GGA-PBEsol predicts that HfTa2Fe3 (space group P4/mmm) has a lowest optical phonon at the zone centre (negative if imaginary) of 72.33 cm⁻¹.

PET-OMat-S (machine-learned potential) gives Mg2BeCd2HgS6 (space group Pm) a lowest optical phonon at the zone centre (negative if imaginary) of 27.11 cm⁻¹.

WC predicts that AgAu2InSn2 (space group P-4m2) has a lowest optical phonon at the zone centre (negative if imaginary) of 36.85 cm⁻¹.

SevenNet-l3i5 (machine-learned potential) gives Ba2MgN6Ge6O6 (space group R-3) a lowest optical phonon at the zone centre (negative if imaginary) of 47.52 cm⁻¹.